Computed values

With harmonic transition-state theory on RPBE//rev-vdW-DF2, we obtain for the dissociation of adsorbed AlF3 into adsorbed AlF2 and F on the C-covered, Al-terminated Al3Ta(110) surface (8.6 C nm⁻²) (in-plane cell area 1.4 nm²) (remark: the surface itself rearranges; the layer rearranges into a lower form than its reference; the layer has a lower arrangement that the search missed; counts from the reactant's rearranged layer; the top may be too high, as its layer is in a higher form than the reactant's; may include a further rebuilding of the surface) a base-10 logarithm of the forward reaction rate constant in s⁻¹ at 200 °C of 6.9, a base-10 logarithm of the forward reaction rate constant in s⁻¹ at 300 °C of 8.1 and a base-10 logarithm of the forward reaction rate constant in s⁻¹ at 400 °C of 8.9.

With harmonic transition-state theory on rev-vdW-DF2, we obtain for *H2O → *OH + *H on Rh(111) predosed with fluorine to 11.9 atoms nm⁻² (in-plane cell area 1.01 nm²) (remark: this method missed its lab check on clean surfaces' barriers) a base-10 logarithm of the forward reaction rate constant in s⁻¹ at 200 °C of -11.5, a base-10 logarithm of the forward reaction rate constant in s⁻¹ at 300 °C of -7.2, a base-10 logarithm of the forward reaction rate constant in s⁻¹ at 400 °C of -4.1, a log10(k_rev/s⁻¹) at 300 °C, per site at unit coverages of 9.2 and a log10 of the reactive sticking coefficient at 300 °C, neglecting site blocking by the layer of -11.3.

With harmonic transition-state theory on r2SCAN+rVV10//rev-vdW-DF2, we obtain for the reaction MoO2(acac)2* + O* → MoO2(acac)* + CH3C(O)2CHC(CH3)O* on Mo(321) precovered with 7.8 O per nm² (1.67 nm² cell, acac: acetylacetonate) (remark: the same calculation in rev-vdW-DF2 missed its lab check on clean surfaces' barriers; the layer rearranges into a higher form than its reference, and a lower one may exist; only an estimate, as no saddle converged; may be too fast, as any rise to the separated fragments isn't counted) a common logarithm of the rate constant of the forward reaction in s⁻¹ per site, at 200 °C and unit coverages of -19.3, a common logarithm of the rate constant of the forward reaction in s⁻¹ per site, at 300 °C and unit coverages of -14.1 and a common logarithm of the rate constant of the forward reaction in s⁻¹ per site, at 400 °C and unit coverages of -10.5.

With harmonic transition-state theory on r2SCAN+rVV10//rev-vdW-DF2, we obtain for the reaction HI* → H* + I* on Al/Cu-terminated θ-CuAl2(101) (remark: the same calculation in rev-vdW-DF2 missed its lab check on barriers; the saddle is mainly another motion than the bond's breaking) a base-10 logarithm of the forward reaction rate constant in s⁻¹ at 200 °C of 12.5, a base-10 logarithm of the forward reaction rate constant in s⁻¹ at 300 °C of 12.6, a base-10 logarithm of the forward reaction rate constant in s⁻¹ at 400 °C of 12.6, a log10(k_rev/s⁻¹) at 300 °C, per site at unit coverages of -4.3 and a common logarithm of the reaction probability per molecule striking the surface from the gas at 300 °C of -0.1.

Calculations on the reaction Ni(CH2CHCH2)(Cp)* → Ni(CH2CHCH2)* + (Cp)* on Si-terminated NiSi2(111) precovered with 5.2 I per nm² (in-plane cell area 1.15 nm²) with harmonic transition-state theory on RPBE//rev-vdW-DF2 (remark: DFT didn't follow the whole path; may be too fast, as any rise to the separated fragments isn't counted; the reactant is unbound in this method, so this means little) yield a base-10 logarithm of the forward reaction rate constant in s⁻¹ at 200 °C of -4.6, a base-10 logarithm of the forward reaction rate constant in s⁻¹ at 300 °C of -1.5 and a base-10 logarithm of the forward reaction rate constant in s⁻¹ at 400 °C of 0.6.

With harmonic transition-state theory on RPBE//rev-vdW-DF2, we obtain for SiH2OC(CH3)(CHC(CH3)(O))* → acac* + SiH2* on Pt(111) (acac: acetylacetonate) a base-10 logarithm of the forward reaction rate constant in s⁻¹ at 200 °C of 10.0, a base-10 logarithm of the forward reaction rate constant in s⁻¹ at 300 °C of 10.7, a base-10 logarithm of the forward reaction rate constant in s⁻¹ at 400 °C of 11.2 and a log10(k_rev/s⁻¹) at 300 °C, per site at unit coverages of 13.1.

With harmonic transition-state theory on rev-vdW-DF2, we obtain for the reaction Ir(EtCp)(cod)* → Ir(EtCp)* + cod* on Ir(100) (cod: 1,5-cyclooctadiene) (remark: this method missed its lab check on barriers; only an estimate, as no saddle converged) a base-10 logarithm of the forward reaction rate constant in s⁻¹ at 200 °C of -19.5, a base-10 logarithm of the forward reaction rate constant in s⁻¹ at 300 °C of -13.6, a base-10 logarithm of the forward reaction rate constant in s⁻¹ at 400 °C of -9.4, a log10(k_rev/s⁻¹) at 300 °C, per site at unit coverages of -44.2 and a common logarithm of the reaction probability per molecule striking the surface from the gas at 300 °C of -16.0.

With harmonic transition-state theory on RPBE//rev-vdW-DF2, we obtain for CH3CH(CH3)NH2(a) → CH3CH(CH3)NH(a) + H(a) on CoSi2(110)-Co/Si a base-10 logarithm of the forward reaction rate constant in s⁻¹ at 200 °C of 3.3, a base-10 logarithm of the forward reaction rate constant in s⁻¹ at 300 °C of 4.9, a base-10 logarithm of the forward reaction rate constant in s⁻¹ at 400 °C of 6.1, a log10(k_rev/s⁻¹) at 300 °C, per site at unit coverages of 3.2 and a common logarithm of the reaction probability per molecule striking the surface from the gas at 300 °C of -8.0.